Crystal; Symmetry; Case; Theory; Remark; Result
Sr₂AlBiO₆; Fm3̄m; -; r2SCAN+D3(BJ); doubtful; hole mass (harmonic mean over directions) 0.999 m_e
GaSBr; -; sheet; r²SCAN; -; hole mass (harmonic mean over directions) 0.439 m_e
B3 aluminium arsenide; -; -1.6% (110) biaxial strain; r²SCAN; -; "hole mass (harmonic mean over directions) 0.274 m_e; energy relative to the unstrained cell 6.116 meV/atom; mean in-plane stress, positive in tension -2.670 GPa"
Y₃Sc₂GaN₆; Cm; -; LDA; -; hole mass (harmonic mean over directions) 0.480 m_e
Ga₃AlN₄; R3̄m; (0001)-plane biaxial strain: +1.5%, cell clamped out of plane; rVV10; -; hole mass (harmonic mean over directions) 0.736 m_e
Y2ScInN4; R3m; -; PBE; -; hole mass (harmonic mean over directions) 0.433 m_e
Mg₂SnSiO₆; Cc; -; r²SCAN; doubtful; hole mass (harmonic mean over directions) 3.211 m_e
Li₂AgBr₃; C2/m; -; PBEsol; doubtful; hole mass (harmonic mean over directions) 0.950 m_e